DFT results

Si$_2$Sn in Cm by PET-OMAD-S (machine-learned potential) => formation energy 0.12 eV/atom
C$_3$Ge$_2$Si$_3$ in Fmm2 by GGA-PBEsol => formation energy 0.29 eV/atom
Nb6PtAu in Pm-3 by GGA-PBEsol => formation energy -0.27 eV/atom
PdPtTe2 in P21/m by GGA-PBE (remark: doubtful: it includes the strain energy of another functional's geometry) => formation energy -0.30 eV/atom
HfZrZn2 in P4mm by GGA-PBE => formation energy -0.16 eV/atom
AgF$_2$Li in Pmn2$_1$ by LDA (remark: doubtful: it includes the strain energy of another functional's geometry) => formation energy -1.94 eV/atom
S$_2$Se$_4$Sn$_3$ in Cm by PBEsol+D3 (remark: doubtful: it includes the strain energy of another functional's geometry) => formation energy -0.42 eV/atom
BiSbSnTe$_4$, nanosheet by PET-MAD-S 1.6 (machine-learned potential) => formation energy -0.21 eV/atom
ordered Ta$_{0.5}$Nb$_{0.5}$N in Cmc2$_1$ by vdW-DF-cx (remark: doubtful: it includes the strain energy of another functional's geometry) => formation energy -1.35 eV/atom
ordered InTe$_{0.5}$Se$_{0.5}$ in R3m by r²SCAN+D3(BJ) => formation energy -0.54 eV/atom
AlN$_3$ScY in P3m1 by PET-OMAD-S+D3(BJ) (machine-learned potential) => formation energy -1.77 eV/atom
ordered Sc$_{0.6}$In$_{0.2}$Ga$_{0.2}$N in Cm by GGA-PBE => formation energy -1.04 eV/atom
ordered W$_{0.5}$Mo$_{0.5}$Se$_{0.5}$Te$_{1.5}$ in Pm by GGA-PBEsol (remark: doubtful: it includes the strain energy of another functional's geometry) => formation energy -0.26 eV/atom
Co2ZrSi2 in I4/mmm by GGA-PBEsol => formation energy -0.88 eV/atom
IrRu$_3$ in Imm2 by GGA-PBE (remark: doubtful: it includes the strain energy of another functional's geometry) => formation energy -0.02 eV/atom
CrNiTe$_2$ in P$\bar{3}$m1 by GGA-PBEsol (remark: doubtful: it includes the strain energy of another functional's geometry) => formation energy -0.07 eV/atom